First-principles data

With r²SCAN, we obtain for Ti$_{2}$MoGa in P4/mmm, No. 123 a N(E) within ~0.2 eV of E$_{F}$ of 0.612 states/eV per atom, a Fermi-surface average of v$_{F}$ of 3.864 10⁵ m/s, an intraband plasma frequency ω$_{p}$ (isotropic average) of 4.249 eV, a Drude ħω_p (ab-plane component) of 4.560 eV, an ω$_{p}$ ∥ c of 3.545 eV and a directionally averaged resistivity–mean free path product of 12.28 10⁻¹⁶ Ω m².
Calculations on CsZnI$_{3}$ in Cmc2$_{1}$, No. 36 (at 3 GPa) with revM06 yield a theoretical energy band gap of 5.58 eV.
Calculations on HfZrAg2Cu2Al2 in P-4m2 with rev-vdW-DF2 yield a N(E) within ~0.2 eV of E$_{F}$ of 0.349 states/eV per atom.
Calculations on LiAg3TiSe4 in P-43m with PBEsol (remark: without LO-TO splitting) yield a highest optical phonon frequency at Γ of 293 cm-1.